{"formula": "amorphous HfO₂ with 6.7×10¹⁴ OH/cm²", "case": "reaction [C2H3O2]* + HfCp(OMe)3 → OMe* + [C2H3O2]Hf(C5H5)(OMe)2* (HfCp(OMe)3 = (cyclopentadienyl)trimethoxohafnium) at a full inhibitor layer of acetic acid (bound by AcOH + OH* → C2H3O2* + H2O; 6.7 per nm²), less one molecule per cell,, 1.19 nm² cell", "xc": "HSE06-D3(BJ)//r²SCAN+rVV10", "remark": "not checked against measurements; a higher saddle may lie on the way; an unconfirmed saddle; one patch of a glass that a learned potential made", "transition-state energy (relative to the separated reactants) [eV]": 0.48, "activation barrier (from the adsorbed state) [eV]": 1.31}
{"formula": "methylated amorphous SiO2 (a model of SiOCH), with 2.8 Si-CH3 and 1.4 OH per nm², carrying the product of O-H* + CoCp(CO)2 → O-Co(CO)2* + CpH", "case": "reaction Co(CO)2* + H2 → CoH(CO)2* + H* (with that H on an atom that held the fragment), 1.45 nm² cell", "xc": "ωB97M-V//r²SCAN+rVV10", "remark": "not checked against measurements; a structure isn't fully relaxed; one patch of a glass that a learned potential made; the slab may have a lower form", "transition-state energy (relative to the separated reactants) [eV]": 0.26, "reaction energy (from the separated reactants to the adsorbed products) [eV]": -0.22}
{"formula": "bare copper(100)", "case": "reaction Ru(EtCp)2 → C14H17Ru* + H* (by C-H scission; Ru(EtCp)2 = bis(ethylcyclopentadienyl)ruthenium) at a full inhibitor layer of (dimethylamino)trimethylsilane (bound by SiMe3(NMe2) → SiC5H14N* + ½ H2; 2.0 per nm²), 1.01 nm² cell", "xc": "rev-vdW-DF2//r²SCAN+rVV10", "remark": "not checked against measurements", "transition-state energy (relative to the separated reactants) [eV]": 1.46, "shift of the transition-state energy by the inhibitor (inhibited less uninhibited surface, each at its best site) [eV]": 1.17, "reaction energy (from the separated reactants to the adsorbed products) [eV]": 1.01}
{"formula": "bare tungsten(110)", "case": "reaction MoCl5 → MoCl4* + Cl* at a full inhibitor layer of (3-aminopropyl)triethoxysilane (bound by APTES → SiC7H18NO2* + C2H5O*; 1.3 per nm²), less one molecule per cell,, 1.48 nm² cell", "xc": "r²SCAN+rVV10", "remark": "not checked against measurements", "transition-state energy (relative to the separated reactants) [eV]": -7.06, "activation barrier (from the adsorbed state) [eV]": 0.06, "shift of the transition-state energy by the inhibitor (inhibited less uninhibited surface, each at its best site) [eV]": -0.30}
{"formula": "pristine TiN(100)", "case": "reaction [C2H5S2]* + MoCl5 → Cl* + [C2H5S2]MoCl4* at a full inhibitor layer of 1,2-ethanedithiol (bound by ethanedithiol → C2H5S2* + ½ H2; 3.4 per nm²), 1.78 nm² cell", "xc": "rev-vdW-DF2//r²SCAN+rVV10", "remark": "not checked against measurements; the reference layer relaxed to a lower form", "transition-state energy (relative to the separated reactants) [eV]": -0.72, "reaction energy (from the separated reactants to the adsorbed products) [eV]": -1.42}
{"formula": "bare Ru(0001)", "case": "reaction [C6H5FN]* + Ru(tmm)(CO)3 → [C6H5FN]Ru(tmm)(CO)2* + CO (Ru(tmm)(CO)3 = tricarbonyl(trimethylenemethane)ruthenium) at a full inhibitor layer of FC6H4NH2 (bound by FC6H4NH2 → C6H5NF* + ½ H2; 2.5 per nm²), less one molecule per cell,, 1.57 nm² cell", "xc": "optB88-vdW//r²SCAN+rVV10", "remark": "not checked against measurements; from a constrained structure, not a true saddle", "transition-state energy (relative to the separated reactants) [eV]": 0.67, "activation barrier (from the adsorbed state) [eV]": 0.94}
{"formula": "amorphous Al₂O₃ with 7.2×10¹⁴ OH/cm²", "case": "reaction Ru(acac)3 → Ru(acac)2* + acac* (Ru(acac)3 = tris(acetylacetonato)ruthenium), 2.22 nm² cell", "xc": "rev-vdW-DF2//r²SCAN+rVV10", "remark": "r2SCAN+rVV10 missed its lab check on barriers; one patch of a glass that a learned potential made; the slab has a lower form", "transition-state energy (relative to the separated reactants) [eV]": 0.69, "largest barrier from a minimum on the path itself [eV]": 1.99}
{"formula": "O-precovered Mo(110) (θ = 0.5 ML, threefold hollows, 2×1 structure)", "case": "reaction Ru(tmm)(CO)3 → RuC6H6O2* + CO* (Ru(tmm)(CO)3 = tricarbonyl(trimethylenemethane)ruthenium) at a full inhibitor layer of butanethiol (bound by BuSH → C4H9S* + ½ H2; 5.0 per nm²), 1.82 nm² cell", "xc": "optB88-vdW//r²SCAN+rVV10", "remark": "not checked against measurements; a structure isn't fully relaxed; from a constrained structure, not a true saddle", "transition-state energy (relative to the separated reactants) [eV]": 3.23, "activation barrier (from the adsorbed state) [eV]": 3.96, "shift of the transition-state energy by the inhibitor (inhibited less uninhibited surface, each at its best site) [eV]": 3.63}